First-principles data

An O atom (neighbours Zn at 1.89 Å (which has 4 O), Zn at 1.91 Å (4 O), In at 2.11 Å (6 O)) in a-InGaZnO<sub>4</sub> (undefected host, quenched structure no. 4, broadening width 1 eV, energies corrected to reproduce the experimental peak in ZnO) was studied in r2SCAN with half a core hole (remark: not checked against measurements; a learned potential made the glass), where its peak cross-section of the O K-edge absorption (1st of 4 peaks) equals 1.17 Mb, its peak cross-section of the O K-edge absorption (2nd of 4 peaks) equals 0.76 Mb, its peak cross-section of the O K-edge absorption (3rd of 4 peaks) equals 0.38 Mb and its peak cross-section of the O K-edge absorption (4th of 4 peaks) equals 0.37 Mb.